Simulation summary

PbSnO3 in R-3c, (11-20) surface, 5.8 Å film
functional: HSE
electron affinity (EA): 1.4 eV

IrGaAl4 in Fddd, #70, Ru on the Ir site, 1 out of 4
functional: GGA-PBEsol
DOS near E_F (about ±0.4 eV): 0.341 states/eV per atom

CaMn2As2 in P-3m1, #164, Se on the As site, 1 out of 12
functional: r²SCAN
remark: doubtful: the smearing may have much effect on the result
total spin moment m_s of the cell: 0.130 μB

Ag2BiSbSe4 in Imma, #74, (110)-oriented surface, t_film = 11.4 Å
functional: GGA-PBEsol
electron affinity (EA): 4.1 eV

Ga2Al3P3Sb2 in Imm2, #44, (010)-oriented surface, t_film = 10.1 Å
functional: HSE
calculated energy gap: 0.9 eV

PtIBrCl in C2, #5
functional: r²SCAN
remark: doubtful
direction-averaged hole mass m_h (harmonic mean): 5.375 m_0

Zn4S3Te in P-4m2, #115, neutral Te-site vacancy, periodic cell with 32 atoms
functional: HSE
calculated widest gap in the density of states around E_F: 1.915 eV
calculated ε(lowest unoccupied) − ε(highest occupied): 1.915 eV

rock-salt CaO in Fm-3m, Re substituting for Ca, 1 in 16
functional: r²SCAN
remark: doubtful: differences from other cells or methods may come from unequal k-meshes, smearings or other settings
largest local spin magnetic moment μ_spin: 0.725 μB